{"formula": "HfSnS₄", "sg": "P3̄m1, #164", "case": "+0.8% equibiaxial strain in (0001)", "xc": "LDA", "computed band gap [eV]": 0.7}
{"formula": "W₂MoSi₆", "sg": "C222, #21", "case": "+1.5% uniaxial deformation along [100]", "xc": "HSE06", "computed band gap [eV]": 0.4}
{"formula": "delta′-Ti2N", "sg": "I41/amd", "xc": "SCAN", "computed band gap [eV]": 0.0}
{"formula": "Sn₃NiTe₄", "sg": "R3m, #160", "xc": "LDA", "computed band gap [eV]": 0.0}